| Compound | Symmetry | Case | Functional | Result | measured |
|---|---|---|---|---|---|
| CdThBr6 | P-31c | - | r²SCAN+D4 | formation energy -1.60 eV per atom | - |
| Gd2Ru3Os2Ga9 | I4/mmm | - | r2SCAN | formation energy -0.47 eV per atom | - |
| BiGaTeO6 | P312, #149 | - | HSE06 | formation energy -1.34 eV per atom | - |
| Cs2Fe5O9 | P-3m1, #164 | - | r²SCAN+rVV10 | theoretical band gap 0.00 eV | - |
| CrSeI | P63mc, #186 | - | r²SCAN+rVV10 | density 5.51 g/cm³; energy above competing phases 47 meV/atom; cohesive energy 3.34 eV/atom | - |
| YBiSe3 | R3m, #160 | - | PBE | formation energy -1.12 eV per atom | - |
| LiAuO2 | C2/m, #12 | - | HSE06 | theoretical least direct gap 3.36 eV | - |
| lutetium oxychloride (LuOCl) | R-3m, #166 | - | DD-r²SCANH with spin-orbit coupling | excess of the least direct gap over the band gap by DD-r2SCANH 0.25 eV | - |
| Mn2Ni6H | Fm-3m | transition: Curie | r²SCAN linear response, Monte Carlo | Curie temperature by linear response 1450 K | - |
| ordered Cs0.5K0.5SnI3 | R3, #146 | - | r²SCAN+rVV10 | density 4.28 g/cm³; cohesive energy 2.71 eV/atom | - |
| NbOTe | P4/nmm, #129 | - | r²SCAN+rVV10 | formation energy -1.58 eV per atom | - |
| Cs2Au4Be | F-43m, #216 | - | r2SCAN | formation energy -0.29 eV per atom | - |
| Li5AuO4 | I-4 | - | r2SCAN | theoretical least direct gap 2.78 eV | - |
| LiGe | P2/m | - | r2SCAN | density 4.25 g/cm³; energy above competing phases 51 meV/atom; cohesive energy 2.98 eV/atom; states at Fermi level 0.23 per eV per atom | LiGe (I41/a): density = 3.75 g/cm³ |
| Zr2O | P-3m1, #164 | - | PBEsol | density 6.99 g/cm³; states at Fermi level 0.33 per eV per atom | - |
| SrMgVN3 | Cc, #9 | - | r2SCAN | theoretical least direct gap 2.34 eV | - |
| LiCd4Bi3 | R-3m, #166 | - | r2SCAN | shear modulus 9 GPa; Young's modulus 25 GPa | - |
| orthorhombic antiperovskite Ca3PN | - | - | HSE06 | theoretical band gap 2.10 eV | - |
| Pb7Hg3S10 | C2/m, #12 | - | r²SCAN+rVV10 | density 7.54 g/cm³; energy above competing phases 18 meV/atom; cohesive energy 3.26 eV/atom | - |
| Pd5Au2Tl | P4/mmm | - | PBE | centre of the filled Au d states -3.60 eV | - |
| CsRbSr2F6 | R3 | - | r2SCAN | theoretical band gap 6.64 eV | - |
| VWC2 | P63/mmc | compare: mixture | LDA | theoretical band gap in LDA 0.00 eV | - |
| MnFe3F12 | C2/c, #15 | - | r²SCAN+U | density 3.72 g/cm³; energy above competing phases 14 meV/atom | - |
| Mn2Co3NiSi2 | P42/mcm | - | r2SCAN | formation energy -0.49 eV per atom | - |